Computed values

Task: estimate the CCSD(T)//ωB97X-D3(BJ) result for the gas-phase dissociative electron attachment e⁻ + CF3Cl → CF2Cl + F⁻ (remark: not checked against measurements).
Answer: thermochemical onset at 0 K 1.91 eV

Task: estimate the PBE0-D3(BJ)//ωB97X-D3(BJ) result for the gas-phase dissociative ionization e⁻ + VBr3 → VBr2 + Br⁺ + 2 e⁻ (remark: not checked against measurements).
Answer: thermochemical onset at 0 K 14.61 eV

Q: What does CCSD(T)//ωB97X-D3(BJ) give for the CrF3⁻ + O dissociation channel of electron attachment to an isolated CrOF3 molecule (remark: not checked against measurements; a large triples correction)?
A: The thermochemical onset at 0 K is 1.71 eV.

Q: What does r2SCAN-D4//ωB97X-D3(BJ) give for the gas-phase dissociative electron attachment e⁻ + In(CF3)3 → In(CF3)2⁻ + CF3 (remark: not checked against measurements)?
A: The thermochemical onset at 0 K is -0.59 eV.

Task: estimate the CCSD(T)//ωB97X-D3(BJ) result for the gas-phase dissociative ionization e⁻ + ScMe → Sc + CH3⁺ + 2 e⁻ (remark: not checked against measurements).
Answer: thermochemical onset at 0 K 12.16 eV

Task: estimate the ωB97M-V//ωB97X-D3(BJ) result for electron-impact dissociative attachment of RhOF2 gas forming RhOF and F⁻ (remark: not checked against measurements).
Answer: thermochemical onset at 0 K -0.17 eV

Q: What does r2SCAN-D4//ωB97X-D3(BJ) give for the gas-phase dissociative ionization e⁻ + WO(NMe2)2 → WO(NMe2) + NMe2⁺ + 2 e⁻ (remark: not checked against measurements; a ground state's spin is unsure; the ion is taken intact, though it has a lower isomer)?
A: The thermochemical onset at 0 K is 12.59 eV.

Task: estimate the ωB97M-V//ωB97X-D3(BJ) result for the CdF⁻ + F dissociation channel of electron attachment to an isolated CdF2 molecule (remark: not checked against measurements).
Answer: thermochemical onset at 0 K 2.38 eV

Task: estimate the PBE0-D3(BJ)//ωB97X-D3(BJ) result for the gas-phase dissociative ionization e⁻ + NHSiMe3 → (CH3)3SiN + H⁺ + 2 e⁻ (parent molecule: trimethylsilylaminyl radical) (remark: not checked against measurements).
Answer: thermochemical onset at 0 K 17.64 eV

Q: What does ωB97M-V//ωB97X-D3(BJ) give for the gas-phase electron-impact dissociative ionization TiCl(NH2) + e⁻ → Cl⁺ + Ti(NH2) + 2e⁻ (remark: not checked against measurements)?
A: The thermochemical onset at 0 K is 18.07 eV.

Q: What does r2SCAN-D4//ωB97X-D3(BJ) give for the gas-phase dissociative electron attachment e⁻ + Me-amd → CH3NC(CH3)NCH2 + H⁻ (parent molecule: the neutral radical of the N,N'-dimethylacetamidinato ligand) (remark: not checked against measurements)?
A: The thermochemical onset at 0 K is 1.28 eV.

Task: estimate the B2GP-PLYP-D3(BJ)//ωB97X-D3(BJ) result for the gas-phase dissociative ionization e⁻ + Ru(OH)4 → Ru(OH)3⁺ + OH + 2 e⁻ (remark: not checked against measurements).
Answer: thermochemical onset at 0 K 11.31 eV

Task: estimate the PBE0-D3(BJ)//ωB97X-D3(BJ) result for the reaction CHClBr(g) + e⁻ → CHBr⁺(g) + Cl⁻(g) + e⁻ (remark: not checked against measurements).
Answer: thermochemical onset at 0 K 9.25 eV

Task: estimate the r2SCAN-D4//ωB97X-D3(BJ) result for the gas-phase dissociative ionization e⁻ + W(CO)5(CNMe) → W(CO)4(CNMe)⁺ + CO + 2 e⁻ (CNMe: methyl isocyanide) (remark: not checked against measurements).
Answer: thermochemical onset at 0 K 9.67 eV

Task: estimate the r2SCAN-D4//ωB97X-D3(BJ) result for the gas-phase dissociative electron attachment e⁻ + AlMe2(OtBu) → AlMe2⁻ + OtBu (remark: not checked against measurements).
Answer: thermochemical onset at 0 K 4.09 eV

Task: estimate the B2GP-PLYP-D3(BJ)//ωB97X-D3(BJ) result for the gas-phase dissociative ionization e⁻ + SnCl3(SMe) → SnCl2(SMe) + Cl⁺ + 2 e⁻ (remark: not checked against measurements).
Answer: thermochemical onset at 0 K 16.40 eV

Task: estimate the ωB97M-V//ωB97X-D3(BJ) result for the gas-phase dissociative electron attachment e⁻ + Si(SiMe3)F2 → Si(SiMe3)F⁻ + F (remark: not checked against measurements).
Answer: thermochemical onset at 0 K 4.44 eV

Q: What does B2GP-PLYP-D3(BJ)//ωB97X-D3(BJ) give for the gas-phase dissociative electron attachment e⁻ + RuCpCl → RuCp + Cl⁻ (remark: not checked against measurements)?
A: The thermochemical onset at 0 K is 1.50 eV.

Task: estimate the PBE0-D3(BJ)//ωB97X-D3(BJ) result for electron-impact dissociative attachment of PtBr4 gas forming PtBr3 and Br⁻ (remark: not checked against measurements; a ground state's spin is unsure).
Answer: thermochemical onset at 0 K -1.60 eV

Task: estimate the r2SCAN-D4//ωB97X-D3(BJ) result for the gas-phase dissociative ionization e⁻ + Hmmp → CH3OCH2C(CH3)2 + OH⁺ + 2 e⁻ (parent molecule: 1-methoxy-2-methyl-2-propanol).
Answer: thermochemical onset at 0 K 16.80 eV

Task: estimate the r2SCAN-D4//ωB97X-D3(BJ) result for the gas-phase dissociative electron attachment e⁻ + Sb(vinyl)2 → Sb(vinyl)⁻ + C2H3 (remark: not checked against measurements).
Answer: thermochemical onset at 0 K 1.38 eV

Task: estimate the r2SCAN-D4//ωB97X-D3(BJ) result for the gas-phase dissociative ionization e⁻ + LaHEt2 → LaHEt⁺ + C2H5 + 2 e⁻ (remark: not checked against measurements).
Answer: thermochemical onset at 0 K 7.58 eV

Task: estimate the CCSD(T)//ωB97X-D3(BJ) result for the gas-phase electron-impact dissociative ionization IrH2Cl2 + e⁻ → Cl⁺ + IrH2Cl + 2e⁻ (remark: not checked against measurements).
Answer: thermochemical onset at 0 K 16.25 eV

Q: What does r2SCAN-D4//ωB97X-D3(BJ) give for the gas-phase dissociative electron attachment e⁻ + GaBr → Ga⁻ + Br (remark: not checked against measurements; an atom's spin-orbit lowering may be too small)?
A: The thermochemical onset at 0 K is 3.83 eV.

Q: What does r2SCAN-D4//ωB97X-D3(BJ) give for the gas-phase dissociative ionization e⁻ + Fe(CO)4 → Fe(CO)3⁺ + CO + 2 e⁻ (remark: not checked against measurements; a ground state's spin is unsure)?
A: The thermochemical onset at 0 K is 9.51 eV.

Q: What does B2GP-PLYP-D3(BJ)//ωB97X-D3(BJ) give for the gas-phase dissociative ionization e⁻ + VCp → V⁺ + Cp + 2 e⁻ (remark: not checked against measurements)?
A: The thermochemical onset at 0 K is 10.18 eV.

Q: What does PBE0-D3(BJ)//ωB97X-D3(BJ) give for the gas-phase dissociative electron attachment e⁻ + MeNHNH2 → NHMe + NH2⁻ (parent molecule: methylhydrazine) (remark: not checked against measurements)?
A: The thermochemical onset at 0 K is 2.08 eV.

Q: What does B2GP-PLYP-D3(BJ)//ωB97X-D3(BJ) give for the gas-phase dissociative electron attachment e⁻ + Cu(hfac) → Cu + hfac⁻ (hfac: hexafluoroacetylacetonato) (remark: not checked against measurements)?
A: The thermochemical onset at 0 K is -0.23 eV.

Task: estimate the ωB97M-V//ωB97X-D3(BJ) result for the gas-phase dissociative electron attachment e⁻ + SiH3(OPh) → SiH3⁻ + OPh (remark: not checked against measurements).
Answer: thermochemical onset at 0 K 2.51 eV

Q: What does CCSD(T)//ωB97X-D3(BJ) give for electron-impact dissociative attachment of ZrF2Cl2 gas forming ZrFCl2 and F⁻ (remark: not checked against measurements)?
A: The thermochemical onset at 0 K is 3.25 eV.

Task: estimate the CCSD(T)//ωB97X-D3(BJ) result for the ZrBr⁻ + Cl dissociation channel of electron attachment to an isolated ZrClBr molecule (remark: not checked against measurements).
Answer: thermochemical onset at 0 K 4.09 eV

Q: What does PBE0-D3(BJ)//ωB97X-D3(BJ) give for the gas-phase ion-pair formation e⁻ + MeCpH → MeCp⁺ + H⁻ + e⁻ (parent molecule: 1-methylcyclopentadiene) (remark: not checked against measurements; a ground state's spin is unsure)?
A: The thermochemical onset at 0 K is 10.58 eV.